Lu2CCl2 (R-3m) (at 3 GPa) was studied in B1WC, where its calculated band gap Eg equals 1.77 eV.